Within MEAM (force field), V3Co7 [C2/m] (+1% biaxial strain in the (100) plane) is found to have an elastic strain energy of 1.837 meV atom⁻¹ and an average in-plane normal stress (+ tensile, − compressive) of 2.611 GPa.